Simulation summary

Formula  Symmetry  Theory  Remark  m_e* [m_0]
Li₂ThGeSe₂S₂  P2/m, #10  TASK  -  0.79
magnesium metasilicate  C2/m, #12  LAK  -  0.44
BeCd₂ZnS₄  R3m, #160  GGA-PBEsol  -  0.18
Y2ZrO5  Cmcm  r²SCAN  -  0.82
Cd₂HgSeTeS  C2, #5  PBEsol+D3(BJ)  -  0.04
zinc silicon nitride  R3̄m, #166  GGA-PBEsol  -  0.43
LaGaIn₂O₆  R3̄, #148  r²SCAN  -  0.37
K₂MgCdP₂  P4̄m2, #115  GGA-PBEsol  -  0.15
NaLiS  P4/nmm, #129  WC  -  0.31
Ga₃Al₃Sb₄As₂  P3m1, #156  HSE  -  0.12
LiCaYF₆  P3, #143  WC  -  0.71
KNa₂As  Fm3̄m, #225  PBEsol+D3(BJ)  -  0.10
Mg₃ZnSe₂Te₂  C2, #5  LDA+U  -  0.15
K3MgCdBiO6  C2  GGA-PBEsol  -  0.40
Pb₄SnTe₅  C2/m, #12  r²SCAN  doubtful  0.15
K3Al2GaSb3H3  Cm  MVS  -  0.35
LiAgIn₂Se₄  I4̄, #82  r²SCAN  -  0.16
Sc₃RbCu₂O₆  C2/m, #12  AK13  -  0.91
Sb2SiO5  Cmc21  EV93  -  0.43
RbCu₃TeSe  P3m1, #156  rev-vdW-DF2  -  0.39
Sr₃CaAu₂Sb₂  P4̄m2, #115  SOGGA  doubtful  0.13
Ba₄BiCl₅  Immm, #71  r²SCAN  -  0.45
LuScS₂BrCl  Pmm2, #25  r2SCAN+D3(BJ)  -  1.56
Ge₂AlTaO₆  Pmm2, #25  HISS  -  0.40